Calculated properties

Crystal & Symmetry & Case & Functional & Remark & Result \\
\hline
amorphous multicomponent oxide with In, Ga and Zn cations in a mole ratio of 1:3:6 & - & O atom (bonded to 1 Ga and 3 Zn; 2.76 Å from the defect) at an O vacancy holding two H (charge 0; as two H on metals; the missing O was bonded to 1 Ga and 3 Zn; nearest metals Ga at 1.6 Å, Zn at 2.1 Å, Zn at 2.2 Å, Zn at 2.7 Å and Zn at 3.4 Å) & r²SCAN & such values missed their lab check; a learned potential made the glass & ¹⁷O quadrupolar coupling constant C_Q 2.64 MHz; η (EFG) 0.83 \\
a-InZnO (In:Zn = 1:3) & - & Zn atom (bonded to 4 O; 3.82 Å from the defect) at an O vacancy holding one H (charge +1; as H on metal; the missing O was bonded to 1 In and 3 Zn; nearest metals Zn at 1.8 Å, In at 2.1 Å, Zn at 2.5 Å, Zn at 2.6 Å and Zn at 2.9 Å) & HSE06 on r2SCAN geometries & such values missed their lab check; a learned potential made the glass; the sign means little, as η is near 1 & ⁶⁷Zn quadrupolar coupling constant C_Q -15.8 MHz \\
a-InZnO (In:Zn = 2:1) & - & O atom (neighbours Zn at 1.90 Å (which has 4 O), In at 2.05 Å (5 O), In at 2.13 Å (5 O), Zn at 2.46 Å (5 O)), defect-free, quenched sample 8, 1 eV broadening, energy scale calibrated to ZnO's measured peak & r2SCAN with half a core hole & such values missed their lab check; a learned potential made the glass & oxygen K-edge photoabsorption onset (defined by σ reaching 0.25 Mb) 531.31 eV; O K-edge XAS centroid (528–548 eV) 538.57 eV; position of the 1st of 2 absorption peaks at the O K edge 534.5 eV; O K-edge XAS peak position (peak 2 of 2) 536.1 eV \\
amorphous multicomponent oxide with In, Ga and Zn cations in a mole ratio of 1:1:2 & - & O atom (bonded to 1 Ga and 2 Zn; to 1 In, 1 Ga and 2 Zn without the defect; 3.10 Å from the defect) at two interstitial H from a split H2 (charge 0; as one H on metal and a hydroxyl; the metals nearest to either H are Zn at 1.6 Å, Zn at 2.5 Å, In at 2.6 Å, In at 2.6 Å and In at 2.8 Å) & r²SCAN & such values missed their lab check; a learned potential made the glass & ¹⁷O quadrupolar coupling constant C_Q 2.63 MHz; η (EFG) 0.80 \\
a-HfO2 between two Ti3AlC(001) contacts & - & O atom (bonded to 1 Ti at 2.01 Å and 2 Hf at 2.02 to 2.16 Å; 2.8 Å from the defect's centre; 2.2 Å into the amorphous HfO2 from the electrode's outer plane) at C on O's site (0.4 Å outside the electrode's outer plane) in a stack & PBEsol ΔSCF on r2SCAN geometries & atoms' shifts narrowly missed their lab check; one small model of the interface; includes a wider rearrangement of the stack; atoms move off their sites; the stack's own moments are left out; the oxide's binding energies are probably too high & O 1s core-electron binding energy (CEBE) from the Fermi level, with one-line calibration to experiment 530.89 eV \\
Cl on O's site in amorphous In-Ga-Zn oxide (In:Ga:Zn = 4:2:3) & - & at an O site originally bonded to Ga at 1.82 Å, Zn at 1.97 Å, Zn at 2.02 Å, In at 2.26 Å & HISS & a learned potential made the glass; not checked against measurements; one site in one model; one of its charges may have a lower form; includes a lasting rearrangement of the glass & (+/-) defect level below the bottom of the conduction band -0.68 eV \\
aqueous conversion of [Zr(C6H10NO4)(OH)(H2O)2] (capped octahedral, singlet, ligand bound by 2 alcohol O, 1 amine N and 1 carboxyl O) to [Zr(C6H10NO4)(OH)(H2O)] (octahedral, singlet, ligand bound by 2 alcohol O, 1 amine N and 1 carboxyl O) & - & balanced by liquid water; ligand, in any protonation state: bicinate & r2SCAN-D4/SMD//B3LYP-D4 with no outer waters & not checked against measurements & ΔG°(25 °C) -0.5 kJ mol⁻¹ \\
GaN(0001) with three Cl for every four top Ga atoms & - & ligand transfer Cl* + HCOOH → HCOO* + HCl, which hands HCOO to a top Ga atom (originally bonded to 3 N and 2 Cl), 1.05 nm² cell & r2SCAN+rVV10 & this method missed its lab check on barriers; a higher saddle may lie on the way; the polar slab has an unscreened field & activation barrier relative to the adsorbed state 1.29 eV; transition-state energy relative to the separated reactants 0.48 eV \\
gaseous CBrI & - & name: bromoiodomethylene & binary-encounter-Bethe (BEB) theory on G0W0 levels//ωB97X-D3(BJ) & not checked against measurements & electron-impact ionization rate constant (Maxwellian EEDF, Te = 2 eV) 5.2e-16 m³/s; electron-impact ionization rate constant (Maxwellian EEDF, Te = 3 eV) 3.8e-15 m³/s; electron-impact ionization rate constant (Maxwellian EEDF, Te = 5 eV) 2.2e-14 m³/s; electron-impact ionization rate constant (Maxwellian EEDF, Te = 10 eV) 9.9e-14 m³/s \\
the reaction Pt(MeCp)(CH3)3(g) → Pt(s) + 5 C(s) + 4 CH4(g) & - & - & optB88-vdW//rev-vdW-DF2 & this method missed its lab check, putting depositions too far uphill & electronic energy of reaction -4.93 eV; ΔG_rxn (200 °C, each gas at 1 bar) -6.59 eV; ΔG_rxn (300 °C, each gas at 1 bar) -6.90 eV; ΔG_rxn (400 °C, each gas at 1 bar) -7.20 eV \\
Q³ α-cristobalite SiO2(101) surface (4.9 SiOH nm⁻²) & - & band of the antisymmetric N-C stretch of CH2 bonded to C and N (mixed with the skeletal bend at CH2 bonded to two C; one mode per cell) at the reacting site after the step O-H* + SiMe3(NC4H8) → O-SiMe2(NC4H8)* + CH4, 1.6 nm² cell & GGA-PBEsol & the product may have lower forms & average length of the stretching bonds 1.480 Å \\
hydroxylated (0001) surface of α-Al2O3 with a bridging OH density of 15.3 nm⁻² & - & Al atom (in C4H10AlO4; bonded to 2 O, and to 3 O of the surface) of the adsorbed product of the step O-AlMe(OiPr)* + O3 → O-Al(OiPr)(OOOMe)* (earlier: AlMe2(OiPr) monomer binds at O-H and loses Me as CH4), coverage 0.73 per nm² & r2SCAN ΔSCF on r2SCAN+rVV10 geometries & its lab check passed, but had no case like this; its calibration, in a metal, may not carry over; the product may have lower forms & Al 2p3/2 core ionization energy (relative to the vacuum level of the surface with no adsorbate, calibrated using one experimental peak) 77.85 eV \\
dmbd adsorbed on Al/Ru-terminated RuAl(110) & - & dmbd: 2,3-dimethylbutadiene & r2SCAN+rVV10//rev-vdW-DF2 & the same calculation in rev-vdW-DF2 missed its lab check; the slab's lower magnetic state isn't used & binding energy to the surface (negative if bound) -2.45 eV; ΔE_form (ref. CH4(g) and H2(g)) 4.07 eV \\
thermal ALD of copper on Cu(111) with [CuCl]3 as the precursor and HCHO as the co-reactant & - & doses: 10 Pa for 2 s then 100 Pa for 10 s, with 5 s purges & a mean-field microkinetic model on r2SCAN+rVV10//rev-vdW-DF2 (worse than guessing on published processes) & this model missed its lab check; growth may be false or begin too cold, as the functionals may put it too far downhill; self-limited growth & net growth per cycle (GPC) of Cu at 400 °C 0.29 atoms/nm² \\
BN & F-43m & Cr_i, neutral, 1e20 defects/cm³ & PBEsol (partly with r2SCAN force constants) + T-matrix and Boltzmann transport & the same calculation in r2SCAN missed its lab check; may not be converged in the phonon mesh; from a small supercell, whose images affect the defect strongly; rough, as a distortion around the defect is nearly unstable & κ_lat at 300 K with defect-induced IFC changes alone (defect mass set to zero) 199 W/(m K) \\
reaction W((CH3)3CN)2(N(CH3)2)2(g) + CH3CH(CH3)OH(g) → W(s) + 2 CH3C(CH3)NH(g) + CH3C(CH3)O(g) + 2 CH3NCH2(g) + 2 CH4(g) & - & - & rev-vdW-DF2 & this method missed its lab check, putting depositions too far uphill & electronic energy of reaction 3.10 eV; ΔG_rxn (200 °C, each gas at 1 bar) -1.23 eV; ΔG_rxn (300 °C, each gas at 1 bar) -2.04 eV; ΔG_rxn (400 °C, each gas at 1 bar) -2.83 eV \\
inward hopping of C atoms at the TiSi(210) surface with Si/Ti termination & - & axes b < c < a, 1.0 C atoms/nm², from its most stable site on the surface to that up to 2.15 Å deep & rev-vdW-DF2 & not checked against measurements & overall barrier height excluding zero-point energy 0.60 eV; shift in activation energy due to zero-point vibrations -0.01 eV; frequency factor at 300 °C 5.9e+12 s⁻¹ \\
a-InGaO (In:Ga = 1:2) & - & O atom (bonded to 2 In and 2 Ga; 2.73 Å from the defect) at an O vacancy (charge +2; the missing O was bonded to 2 In and 1 Ga; nearest metals In at 2.2 Å, In at 2.3 Å, Ga at 2.8 Å, Ga at 3.3 Å and Ga at 3.5 Å) & r²SCAN & such values missed their lab check; a learned potential made the glass; includes a lasting rearrangement of the glass; the sign means little, as η is near 1 & ¹⁷O quadrupolar coupling constant C_Q 3.96 MHz; η (EFG) 0.90 \\
sphalerite-type CdTe & - & Mo_Cd, net spin 3 μB at charge +1 and 4 μB at charge 0 & r²SCAN & such values missed their lab check & full width at half maximum of the emission band at 0 K for hole capture at charge 0 0.12 eV \\
amorphous LaAlO3 network & - & reaction Al-O + NH3 → Al-NH2 + H-O of one molecule with one Al-O bond, at one 1.78 Å bond picked for a low transition state, with the attacked Al bonded to 4 O, and the leaving O to 2 Al and 2 La at angles of 99°, 109° and 136° to the bond & r2SCAN+rVV10 & not checked against measurements; a learned potential made the glass; other bonds change too; the search is unsure in glasses with a metal; includes a lasting rearrangement of the glass & relative energy ΔE of the reactant complex (free gas + empty glass = 0) 0.15 eV \\
bare TiN (100) substrate & - & W atom (in Cl4W; bonded to 4 Cl, and to N of the surface) of the adsorbed product of the step WCl5 → WCl4* + Cl*, coverage 0.86 per nm² & PBEsol ΔSCF on r2SCAN+rVV10 geometries & its lab check passed, but had no case like this; may be in another magnetic state; its calibration, in a metal, may not carry over; the product may have lower forms; less sure for a transition metal in a compound & W 4f7/2 BE (vs. EF, one-point calibration to experiment) 31.91 eV \\
clean Ru(10-10) & - & ordered monolayer of the amine C12H27N (R-NH2 → RNH2*, R = dodecyl) & BEEF-vdW on rev-vdW-DF2 geometries & not checked against measurements; a small difference, which magnifies errors & reaction energy ΔEr per molecule inserted into the monolayer (from 3.49 to 4.36 molecules/nm², negative if downhill) -1.8 eV \\
short-circuited Ru(0001)/Hf0.5Zr0.5O2(111)/Ru(0001) capacitor with a polar Pca2_1 film & - & 6 cation planes thick, ordered alloy, hcp Ru strained to fit the film, abrupt single-domain model, polarization counted from cubic fluorite, with Ge in place of all the outermost cations at its top interface, polarized toward the top interface & r2SCAN+rVV10 & not checked against measurements; the film became distorted at an interface & out-of-plane zero-field polarization of the structure at the film center, relative to cubic fluorite 36.2 μC cm⁻²; electric flux density at the center of the film 37.7 μC cm⁻²; out-of-plane strain ε33 at the film's midplane (reference: bulk at the same in-plane lattice) 0.0 %; average out-of-plane polar displacement of cations relative to anions in the bulk 0.17 Å \\
fcc Cu(111)/TaN(111)/fcc Cu(111) junction with 7 atomic layers of N-terminated rock-salt TaN & - & listed from the bottom up, matched at 13:9:13 surface cells, strained by up to 1.5%, each crystal's close-packed rows turned from the last one's by 14° then 14°, the two leads aligned & GGA-PBEsol & the same calculation in r2SCAN missed its lab check; an idealized interface; a layer is distorted or partly rebuilt; counted to the lower form of the bare face & Dupré work of adhesion WA between TaN and the Cu beneath it 1.23 J m-2; work of adhesion Wad of the interface between TaN and the top Cu layer 1.25 J m-2 \\
wurtzite ZnO & P63mc & N on O's site next to interstitial Zn, in its lowest form at each charge & HSEsol & not checked against measurements & defect relaxation volume in charge state +1 at EF = E_VBM 12.9 Å^3; charge-state +1 relaxation volume, Fermi level pinned to the conduction band edge 15.2 Å^3; formation energy shift per percent of tensile biaxial (001) strain, q = +1, at EF = EV -127 meV/%; strain derivative of the defect formation energy for uniaxial stress along [100] (tensile strain positive), charge state +1, EF at the VBM, minimum over defect orientations -58 meV/%; upper limit over orientations of the formation energy vs. tensile strain slope, uniaxial stress along [100], charge +1, Fermi energy at the valence band edge -16 meV/% \\
monoclinic HfO2 & P21/c & Zr_Hf–Sr_Hf, charge -1, spin 1/2, about C1 symmetry, nucleus: Zr with 7 O at 1.94 to 2.29 Å, part of the defect, 3.84 Å from the atom with the most spin & r2SCAN on HSE06 geometries & the isotropic part lacks core polarization; in a test radical the isotropic part was over 25% off the all-electron value & ⁹¹Zr anisotropic hyperfine coupling constant b (A∥ = a + 2b) -0.09 MHz \\
Zr & P63/mmc & vacancy-mediated Fe diffusion, on Zr's site, paired with a vacancy of Zr & r²SCAN & not checked against measurements & migration barrier within the (001) plane 0.88 eV; upper limit on the migration energy for diffusion in all three dimensions 0.90 eV; energy of the highest solute–vacancy exchange transition state above the lowest-energy solute–vacancy pair 0.88 eV; impurity–vacancy binding energy (positive if attractive) 0.05 eV \\
gaseous PH(tBu) & - & name: (tert-butyl)hydridophosphorus & binary-encounter-Bethe (BEB) theory on G0W0 levels//ωB97X-D3(BJ) & this method missed its lab check & peak total electron-impact ionisation cross-section 16.1 Å² \\
diamond cubic Si & - & Zn_Si–Se_Si, charge +1, spin 1/2, about Cs symmetry, nucleus: Zn with 3 Si at 2.33 to 2.40 Å and 1 Se at 2.62 Å, part of the defect, 2.4 Å from the atom with the most spin & HSE & probably depends on the cell's size; the isotropic part lacks core polarization & a_iso(⁶⁷Zn) -22.6 MHz; ⁶⁷Zn dipolar hyperfine coupling T (A∥ = a_iso + 2T) 10.3 MHz \\
the aqueous oxidation of the Si-Si bond of SiH2F-SiH3 (a cluster model of silicon) by ClO⁻ & - & 3 further explicit waters, etchant at 1 mol/L, multistep oxidation & r2SCAN-D4/SMD//B3LYP-D4 & this method missed its lab check & G(reactant complex) − G(separated reactants) at 25 °C 34.8 kJ mol⁻¹; Gibbs free energy of the intermediate (adduct) relative to the separated reactants at 25 °C -10.1 kJ mol⁻¹; Gibbs energy of the second transition state relative to the separated reactants (Si-O forms, Si-Si breaks and O-Cl breaks, 25 °C) -8.6 kJ/mol; product-complex free energy at 25 °C, referenced to the free reactants -480.0 kJ mol⁻¹ \\
HfN & Fm-3m & P_i, most stable site, P takes a site of N and pushes that atom out, P next to 1 N, host N displaced off the lattice sites & r²SCAN & - & shortest phosphorus-nitrogen distance 1.70 Å; P offset from the closest perfect-lattice N position (a vacancy) 0.03 Å \\
AuAl2 & Fm-3m & Pt_Al, rich limits set by the pure elements or spontaneous vacancies, ignoring other compounds & RPBE on r2SCAN geometries & not checked against measurements & heat of solution of bulk platinum at the Au-rich limit -0.31 eV; heat of solution of bulk platinum at the Al-rich limit 0.31 eV \\